Crystal	Symmetry	Theory	Volume per atom [Å3/atom]
Sn2Cu3Ag3	Amm2	PET-OMat-S (machine-learned potential)	17.2